Simulation summary

According to rev-vdW-DF2, the reaction MoH2Cp2* + H* → MoH2(Cp)* + CpH* on Mo(111) (remark: the saddle is only one stage's, and another may be higher; the barrier may be far too high, as the path may not begin at the reactant's lowest pose; DFT didn't follow the whole path) has a Mo–C distance in the transition state, breaking bond of 2.60 Å, a forming C-H bond distance at the TS of 1.25 Å, a magnitude of the TS imaginary frequency with the slab atoms held fixed of 292 cm⁻¹, a net adsorbate charge at the transition state from Bader analysis of -1.78 e and a ZPE correction to E_a,fwd of -0.04 eV.